Calculated properties

Compound  Space group  Method  Remark  Mixing enthalpy with respect to I-4 Cd2SnSe4 and I-4 Cd2SnS4 [meV atom⁻¹]
Cd2SnSeS3  P1  SOGGA11-X  doubtful: it includes the strain energy of another functional's geometry  1.843